Within r2SCAN meta-GGA, GaHf₂Sb₃ (space group P4̄m2, #115) is found to have a ρ_calc of 9.91 g/cc, a signed distance to the hull of all other phases (positive above) of -18 meV per atom, an E_coh of 4.38 eV/atom and a DOS(E_F) of 0.34 per eV per atom.
ordered Mg₂.₅Zn₀.₅PN (space group I422, #97) was studied in r2SCAN+rVV10, where its ρ_calc equals 3.27 g/cc, its signed distance to the hull of all other phases (positive above) equals 87 meV per atom and its E_coh equals 3.52 eV/atom.
Within r2SCAN+rVV10, Ni₁₆V₆Si₇ G-phase (remark: the magnetic order is undecided) is found to have a total magnetic moment per atom of 0.12 Bohr magnetons per atom.
Be₂Mo₅B₄ (space group Cmmm, #65) was studied in r2SCAN meta-GGA, where its mean atomic volume equals 10.2 Å^3/atom.